First-principles data

GeSr4Te2 (100) (Pbam) by r²SCAN+rVV10 -> surface energy 0.62 J/m^2